Computed values

According to LDA, rhombohedral In2Ga3As5 [R3m, no. 160] has a cell volume per atom of 24.6 Å3/atom.
At the GFN1-xTB (tight binding) level, Si2GeSn [P3m1] shows a cell volume per atom of 24.8 Å3/atom.